Simulation summary

Ti2RuAl (space group P4/mmm, #123)
functional: DFT (PBEsol)
formation energy per atom: -0.49 eV/atom

ScRuSn2 (space group Cmcm)
functional: r2SCAN meta-GGA
density: 7.86 g cm⁻³
E_compound − E_competing phases: 51 meV atom⁻¹
crystal binding energy relative to isolated atoms: 4.65 eV/atom
N(E_F): 0.40 per eV per atom